{"compound": "a-In–Ga–Zn–O with cation ratio In:Ga:Zn = 4:2:3", "system": "In atom (bonded to 5 O; 3.36 Å from the defect) at an O vacancy (charge 0; the missing O was bonded to 3 In; nearest metals In at 1.5 Å, In at 2.1 Å, In at 2.5 Å, Zn at 2.8 Å and Zn at 3.3 Å)", "method": "LAK on r2SCAN geometries", "remark": "such values missed their lab check, which had only other elements; a learned potential made the glass", "C_Q(¹¹⁵In) [MHz]": -77}
{"compound": "the gas-phase reaction Ti(C5Me5)(OMe)3 + H2 → TiH(OMe)3 + C5Me5H", "method": "transition-state theory on CCSD(T)//PBE0-D3(BJ)", "remark": "not checked against measurements", "log10 of the pseudo-first-order rate coefficient (s⁻¹) at 200 °C under 100 Pa of the co-reactant": -21.6, "log10 of the pseudo-first-order rate coefficient (s⁻¹) at 300 °C under 100 Pa of the co-reactant": -17.3, "log10 of the pseudo-first-order rate coefficient (s⁻¹) at 400 °C under 100 Pa of the co-reactant": -14.3}